r²SCAN+rVV10 predicts that CF2 adsorbed on Ru(0001), with a quarter layer of O in hcp hollows (2×2) (coverage 0.99 per nm², intact) (remark: a lower site may have been missed; at best metastable, as a reacted form is lower in r2SCAN+rVV10) has a shortest F(adsorbate)-Ru(surface) bond length of 2.40 Å, a shortest C(adsorbate)-Ru(surface) bond length of 2.04 Å and a maximum change in C–F bond length upon adsorption of 0.116 Å.